{"formula": "tetragonal InAg2Au", "sg": "#123", "case": "neutral Ne_i center, 32-atom cell, chemical potentials of the pure elements", "xc": "r2SCAN", "formation enthalpy [eV]": 3.5}
{"formula": "monoclinic ZrZn2F8", "sg": "#12", "case": "(100) facet, 9.4 Å thick layer", "xc": "r2SCAN", "conduction band minimum below the vacuum level [eV]": 3.0}
{"formula": "orthorhombic WLa2N4", "sg": "#70", "xc": "MACE-MPA-0+D3(BJ) (machine-learned potential)", "E_form [eV/atom]": -1.3}
{"formula": "CoAsS", "sg": "Pmn21", "case": "(010) surface, 18.1 Å film", "xc": "PBEsol", "mean density of states in a window of roughly ±0.2 eV centred on E_F [states/eV per atom]": 0.178}
{"formula": "B20 CrGe", "sg": "P213", "case": "(001) surface, 9.4 Å film", "xc": "LDA", "remark": "doubtful", "mean density of states in a window of roughly ±0.2 eV centred on E_F [states/eV per atom]": 0.920, "spin polarization ratio near the Fermi energy [%]": 9.72, "maximum site-projected spin moment [Bohr magnetons]": 0.989}
{"formula": "tetragonal MoNb4", "sg": "#87", "case": "(110) facet, 15.4 Å thick layer", "xc": "PBEsol", "workfunction [eV]": 3.8}
{"formula": "NbW3S6Se2", "sg": "P3m1", "case": "Cl substituting for Se (site 2 of 2), 1 in 8", "xc": "GFN1-xTB (tight binding)", "mean density of states in a window of roughly ±0.4 eV centred on E_F [states/eV per atom]": 0.278}
{"formula": "Sc8C3NS3", "sg": "R-3m", "case": "neutral C-on-S antisite, 30-atom cell", "xc": "r²SCAN+D3(BJ)", "remark": "doubtful: the average over energy may be far from the value at the Fermi level itself, and can even change the other way", "mean density of states in a window of roughly ±0.4 eV centred on E_F [states/eV per atom]": 0.238}